Calculated properties

1. single Fe adatom on clean TaC(100), adsorbed without reacting with the surface: r²SCAN+rVV10 (remark: this method missed its lab check) −E_ads, relative to the free atom (positive for stable adsorption) 3.19 eV
2. lone Fe adatom on W(110) with 0.5 ML of O preadsorbed at threefold hollows in a (2×1) pattern, any adsorbate–surface reaction included: RPBE (remark: the same calculation in r2SCAN+rVV10 missed its lab check; it reacts with the surface, and a lower structure may well be missing) −E_ads, relative to the free atom (positive for stable adsorption) 2.96 eV
3. a single Nb adatom on Al(111), unreacted with the surface: RPBE (remark: the same calculation in r2SCAN+rVV10 missed its lab check) −E_ads, relative to the free atom (positive for stable adsorption) 3.60 eV
4. adsorbed Ir monomer on the p(2×2) buckled-dimer phase of clean Ge(100), any adsorbate–surface reaction included: DFT-PBEsol (remark: the same calculation in r2SCAN+rVV10 missed its lab check; may include a change of the surface itself; an atom lies within the surface; it reacts with the surface, and a lower structure may well be missing) −E_ads, relative to the free atom (positive for stable adsorption) 7.89 eV